Simulation summary

Compound & Space group & System & Theory & Specific surface energy [J m⁻²] \\
\hline
Ga$_2$TeS$_2$ & I4$_1$md & (110) slab, terminated by Ga over a half-occupied layer of S and Te & r2SCAN+rVV10 & 0.7 \\
pekovite (SrSi$_2$B$_2$O$_8$) & - & (001) slab, terminated by 2 Si over 3 O & r²SCAN & 0.9 \\
CaSnO3 & Pnma & (001) surface, ending in 2 O over O & r²SCAN & 1.4 \\
titanium ruthenium silicide (TiRuSi) & Pnma & (101) slab, terminated by Si over Ti & r²SCAN & 2.1 \\
scandium aluminum nitride (Sc$_6$Al$_2$N) & Fm$\bar{3}$m & (111) slab, terminated by Sc$_3$Al over N & r²SCAN & 1.3 \\
Pd$_3$In intermetallic & Pm$\bar{3}$m & (111) slab, terminated by Pd$_3$In over Pd$_3$In & r²SCAN & 1.2 \\
Pt2Si & I4/mmm & (001) surface, ending in half a plane of Si over 2 Pt & r²SCAN & 1.5 \\
MgFeSi2O6 & C2/c & (001) surface, ending in O over O, O and Si & r2SCAN+U & 1.4 \\
Cs2ReO3Cl3 & Pnma & (100) surface, ending in Cs over O & r2SCAN+rVV10 & 0.2 \\
WRh$_3$ intermetallic & P6$_3$/mmc & (10$\bar{1}$0) slab, terminated by 2 Rh over WRh & r²SCAN & 2.6 \\
GeMoO$_4$ & I4$_1$md & (110) slab, terminated by 2 O over GeMo & r²SCAN & 1.4 \\
PrOsPO & P4/nmm & (100) slab, terminated by PrOsPO over PrOsPO & r²SCAN & 1.7 \\
CaAuGa$_6$ intermetallic & P4/mmm & (101) slab, terminated by a half-occupied layer of Ca over Ga & r²SCAN & 0.8 \\
sodium tin oxide (Na$_4$SnO$_4$) & P$\bar{1}$ & (011) slab, terminated by Na over NaO & r²SCAN & 0.5 \\
SrMgAu$_2$Ga$_2$ intermetallic & P$\bar{3}$m1 & (0001) slab, terminated by a half-occupied layer of Sr over Ga & r²SCAN & 1.0 \\
Heusler Ni2MnSb & Fm-3m & (100) surface, ending in half a plane of Ni over MnSb & r²SCAN & 1.5 \\
cubic Laves phase HfFe$_2$ & - & (100) slab, terminated by a half-occupied layer of Hf over 2 Fe & r²SCAN & 2.7 \\
yttrium hydride (YH$_3$) & P6$_3$cm & (10$\bar{1}$0) slab, terminated by H over YH, H and YH$_3$ & r²SCAN & 1.1 \\
Mn$_3$Sn$_2$ intermetallic & Pnma & (001) slab, terminated by Sn over 2 Mn & r²SCAN & 1.0 \\
PdCs$_{2}$I$_{2}$Br$_{4}$(112) surface & I4/mmm, tetragonal & terminated by Br over I & r2SCAN+rVV10 & 0.2 \\
trirutile ZnTa$_2$O$_6$ & - & (100) slab, terminated by 3 O over ZnTa$_2$ & r²SCAN & 1.1 \\
CeGa$_2$ intermetallic & P6/mmm & (10$\bar{1}$0) slab, terminated by Ga over Ce & r²SCAN & 1.5 \\
Rb2Mo3O9(SeO3) & P63 & (10-10) surface, ending in half a plane of O over half a plane of O and O & r²SCAN & 0.4 \\
silver gallium selenide (AgGaSe$_2$) & Pmn2$_1$ & (110) slab, terminated by Ga (out of GaSe) over Se (out of GaSe) and Se & r2SCAN+rVV10 & 0.4 \\